Computed values

Crystal & Symmetry & System & Theory & Average volume per atom [A^3/atom] \\
\hline
Hf$_{3}$Si$_{5}$ & Fdd2, orthorhombic & - & DFT (r2SCAN) & 16.3 \\
Co8B & Fm-3m & - & DFT (r2SCAN) & 10.3 \\
Ni$_{3}$Si$_{2}$O$_{5}$(OH)$_{4}$ & P31m, trigonal & - & r2SCAN+U & 9.8 \\
Cu5O4F & Pma2 & - & DFT (r2SCAN) & 11.0 \\
Mn$_{2}$VS$_{4}$ & C2/m, monoclinic & - & r2SCAN+rVV10 & 17.4 \\
YGeO3 & Cc & - & DFT (r2SCAN) & 14.1 \\
Zn$_{3}$TeSe$_{2}$O$_{4}$ & P2$_{1}$, monoclinic & - & r2SCAN+rVV10 & 16.0 \\
ZnBe2Se3 & C2 & - & r2SCAN+rVV10 & 18.7 \\
NaRuO3 & R-3 & - & hybrid DFT (HSE06) & 12.3 \\
Y2BiO5 & P-1 & - & r2SCAN+rVV10 & 14.5 \\
NiRhSe$_{4}$ & Pca2$_{1}$, orthorhombic & - & DFT (r2SCAN) & 18.2 \\
BiAlTe$_{2}$ & P2$_{1}$/m, monoclinic & no spin & r2SCAN+rVV10 & 36.5 \\
HgThMoSe$_{6}$ & P1, triclinic & - & r2SCAN+rVV10 & 27.3 \\
LaInGa$_{2}$O$_{6}$ & P$\bar{3}$1m, trigonal & - & DFT (r2SCAN) & 13.6 \\
AlHTe & C2/m & - & r2SCAN+rVV10 & 21.4 \\
MgHfZn$_{2}$ & P3m1, trigonal & - & DFT (r2SCAN) & 17.2 \\